Computed values

We ran RPA@r2SCAN on trigonal VSiGe (No. 153) and found that its mixing enthalpy with respect to P6222 VSi2 and P6222 VGe2 is 28.53 meV atom⁻¹.